{"formula": "a-SiCaOxNy (Si:Ca = 81:19, O:N = 60:40)", "xc": "r²SCAN with HSE06's shift", "remark": "a learned potential made the glass", "computed Tauc bandgap Eg [eV]": 5.05, "refractive index at a wavelength of 633 nm": 1.766}
{"formula": "a-SiCaOxNy (Si:Ca = 57:43, O:N = 46:54)", "xc": "r²SCAN with HSE06's shift", "remark": "a learned potential made the glass", "computed Tauc bandgap Eg [eV]": 4.55, "refractive index at a wavelength of 633 nm": 1.884}
{"formula": "amorphous Si54Ge19B15Zn12 oxide", "xc": "r²SCAN with HSE06's shift", "remark": "a learned potential made the glass", "computed Tauc bandgap Eg [eV]": 5.58, "refractive index at a wavelength of 633 nm": 1.535}
{"formula": "a-Ge₂₇Si₄₂Te₃₁", "xc": "r²SCAN with HSE06's shift", "remark": "a learned potential made the glass; this method failed a lab check: Tauc gap, between like materials", "computed Tauc bandgap Eg [eV]": 0.632}